With DFT (LDA), we obtain for the (10-10) surface of Y3AuAl3Si2 (space group P-62m) (17.9 Å film) an average DOS within approximately ±0.2 eV of the Fermi level of 0.451 states/eV per atom. Calculations on the (001) surface of V2Rh3 (space group Immm) (13.7 Å film) with DFT-PBEsol yield an average DOS within approximately ±0.2 eV of the Fermi level of 1.113 states/eV per atom.